First-principles data

Within r²SCAN, orthorhombic VCuK₂Se₄ [Fddd] is found to have a shear modulus μ of 8 GPa and a Young's modulus E of 21 GPa.

rhombohedral Zn₂NiB₂F₁₄ [R-3] was studied in r2SCAN+rVV10, where its shear modulus μ equals 25 GPa and its Young's modulus E equals 61 GPa.

Within r²SCAN, tetragonal ordered Ba₀.₅Sr₄.₅Be₂TiN₆ [P4/nmm] is found to have a shear modulus μ of 31 GPa and a Young's modulus E of 83 GPa.

Within r2SCAN+rVV10, Cs2SiAs2 [P42/mcm] is found to have a shear modulus μ of 10 GPa and a Young's modulus E of 26 GPa.

tetragonal YCa₂NaO₄ [I-42m] was studied in r²SCAN, where its shear modulus μ equals 71 GPa and its Young's modulus E equals 174 GPa.

Mn2FeN3 [P-3m1] was studied in r²SCAN, where its shear modulus μ equals 68 GPa and its Young's modulus E equals 182 GPa.

Within r2SCAN+rVV10, Bi3SbS6 [Pmc21] is found to have a shear modulus μ of 17 GPa and a Young's modulus E of 44 GPa.

hexagonal CdHgCaF₆ [P-6] was studied in r2SCAN+rVV10, where its shear modulus μ equals 39 GPa and its Young's modulus E equals 104 GPa.

Within r²SCAN, schafarzikite-type zinc antimonite is found to have a shear modulus μ of 18 GPa and a Young's modulus E of 49 GPa.

Within r2SCAN+U, CaCrO3 [Pnma] is found to have a shear modulus μ of 109 GPa and a Young's modulus E of 277 GPa.

Within r²SCAN, tetragonal HfBaN₂ [P4/nmm] is found to have a shear modulus μ of 45 GPa and a Young's modulus E of 119 GPa.

tetragonal Al₂PdNi [P4/mmm] was studied in r²SCAN, where its shear modulus μ equals 71 GPa and its Young's modulus E equals 187 GPa.